Computed values

GePoO4 (space group I41/a, #88) (temperature: 900, bands: hse06, carriers: electrons, doping: 19) was studied in strained cells' stresses (r²SCAN), where its longitudinal elastic constant c_l (input to AMSET) equals 286 GPa.
Within strained cells' stresses (r²SCAN+rVV10), Ba3BiN (space group P63/mmc) is found to have a longitudinal elastic constant c_l (input to AMSET) of 51 GPa.
Sc2Se3 (space group Fddd, #70) (temperature: 900, bands: hse06, carriers: electrons, doping: 19) was studied in strained cells' stresses (r²SCAN), where its longitudinal elastic constant c_l (input to AMSET) equals 99 GPa.
Within strained cells' stresses (r²SCAN+rVV10), Nb3Bi2Te5 (space group R3m, #160) is found to have a longitudinal elastic constant c_l (input to AMSET) of 184 GPa.
Within strained cells' stresses (r²SCAN), ordered CdSiAs0.5P1.5 (space group C2, #5) is found to have a longitudinal elastic constant c_l (input to AMSET) of 133 GPa.
SnCsSb (space group P63mc, #186) (temperature: 600, bands: hse06, carriers: holes, doping: 19) was studied in strained cells' stresses (r²SCAN+rVV10), where its longitudinal elastic constant c_l (input to AMSET) equals 44 GPa.
SnHgSrBa (space group F-43m, #216) was studied in strained cells' stresses (r²SCAN), where its longitudinal elastic constant c_l (input to AMSET) equals 59 GPa.
Within strained cells' stresses (r²SCAN+rVV10), AuBa2P (space group Cmcm, #63) is found to have a longitudinal elastic constant c_l (input to AMSET) of 71 GPa.
Ga2GeTe (space group I-42d, #122) (temperature: 300, carriers: holes, doping: 19) was studied in strained cells' stresses (r²SCAN+rVV10), where its longitudinal elastic constant c_l (input to AMSET) equals 101 GPa.
RuP4 (space group P21/c, #14) (temperature: 600, bands: hse06, carriers: holes, doping: 19) was studied in strained cells' stresses (r²SCAN), where its longitudinal elastic constant c_l (input to AMSET) equals 308 GPa.
Within strained cells' stresses (r²SCAN+rVV10), AuRb (space group Fm-3m, #225) (temperature: 300, bands: hse06, carriers: holes, doping: 19) is found to have a longitudinal elastic constant c_l (input to AMSET) of 20 GPa.
Within strained cells' stresses (r²SCAN), HgZnTe2 (space group I-42d) is found to have a longitudinal elastic constant c_l (input to AMSET) of 70 GPa.
Within strained cells' stresses (r²SCAN+rVV10), Hf2YCsTe6 (space group Cmc21, #36) (temperature: 900, bands: hse06, carriers: holes, doping: 19) is found to have a longitudinal elastic constant c_l (input to AMSET) of 33 GPa.
Al2GeS (space group I-42d, #122) was studied in strained cells' stresses (r²SCAN), where its longitudinal elastic constant c_l (input to AMSET) equals 120 GPa.
Within strained cells' stresses (r²SCAN+rVV10), Au2PdSiSe4 (space group Ibam, #72) (temperature: 900, bands: hse06, carriers: holes, doping: 19) is found to have a longitudinal elastic constant c_l (input to AMSET) of 43 GPa.
Within strained cells' stresses (r²SCAN), Cu2CdSiTeS3 (space group Cm) is found to have a longitudinal elastic constant c_l (input to AMSET) of 109 GPa.
pyrite-type CdSe2 (temperature: 600, bands: hse06, carriers: electrons, doping: 19) was studied in strained cells' stresses (r²SCAN+rVV10), where its longitudinal elastic constant c_l (input to AMSET) equals 91 GPa.
MgB4 (space group Pnma, #62) (temperature: 300, bands: hse06, carriers: electrons, doping: 19) was studied in strained cells' stresses (r²SCAN), where its longitudinal elastic constant c_l (input to AMSET) equals 325 GPa.
Within strained cells' stresses (r²SCAN), ZnCuLuAs2 (space group P3m1, #156) (temperature: 900, bands: hse06, carriers: holes, doping: 19) is found to have a longitudinal elastic constant c_l (input to AMSET) of 144 GPa.
Within strained cells' stresses (r²SCAN+rVV10), Te8S (space group C2) (temperature: 300, bands: hse06, carriers: holes, doping: 19) is found to have a longitudinal elastic constant c_l (input to AMSET) of 40 GPa.
InLiSb4 (space group F222, #22) (temperature: 600, bands: hse06, carriers: electrons, doping: 19) was studied in strained cells' stresses (r²SCAN+rVV10), where its longitudinal elastic constant c_l (input to AMSET) equals 42 GPa.
CdI2-type SnSe2 (temperature: 300, carriers: holes, doping: 20) was studied in strained cells' stresses (r²SCAN+rVV10), where its longitudinal elastic constant c_l (input to AMSET) equals 59 GPa.
tetragonal CsN3 (space group I4/mcm, #140) (temperature: 600, bands: hse06, carriers: holes, doping: 19) was studied in strained cells' stresses (r²SCAN), where its longitudinal elastic constant c_l (input to AMSET) equals 26 GPa.
Ga5AgS8 (space group P-42m, #111) was studied in strained cells' stresses (r²SCAN), where its longitudinal elastic constant c_l (input to AMSET) equals 75 GPa.
Within r²SCAN, TlGa3O6 (space group Cm) (temperature: 300, carriers: electrons, doping: 19) is found to have a longitudinal elastic constant c_l (input to AMSET) of 214 GPa.
TaCu3Po4 (space group P-43m) (temperature: 600, bands: hse06, carriers: electrons, doping: 19) was studied in strained cells' stresses (r²SCAN), where its longitudinal elastic constant c_l (input to AMSET) equals 58 GPa.
Sn2GeTe3 (space group P3m1, #156) (temperature: 600, bands: hse06, carriers: electrons, doping: 19) was studied in strained cells' stresses (r²SCAN), where its longitudinal elastic constant c_l (input to AMSET) equals 57 GPa.
Ga2Te5 (space group C2/m) (temperature: 600, bands: hse06, carriers: holes, doping: 19) was studied in strained cells' stresses (r²SCAN+rVV10), where its longitudinal elastic constant c_l (input to AMSET) equals 40 GPa.
Ga6LiSi (space group R-3m, #166) (temperature: 900, bands: hse06, carriers: holes, doping: 19) was studied in strained cells' stresses (r²SCAN+rVV10), where its longitudinal elastic constant c_l (input to AMSET) equals 126 GPa.
AuCuAs2Te2 (space group Cc, #9) (temperature: 600, bands: hse06, carriers: electrons, doping: 19) was studied in strained cells' stresses (r²SCAN+rVV10), where its longitudinal elastic constant c_l (input to AMSET) equals 61 GPa.
AuBeAgSiTe4 (space group I-4, #82) (temperature: 600, bands: hse06, carriers: electrons, doping: 19) was studied in strained cells' stresses (r²SCAN), where its longitudinal elastic constant c_l (input to AMSET) equals 84 GPa.
Within strained cells' stresses (r²SCAN+rVV10), Sn4MgTe5 (space group C2/m, #12) (temperature: 600, bands: hse06, carriers: holes, doping: 19) is found to have a longitudinal elastic constant c_l (input to AMSET) of 84 GPa.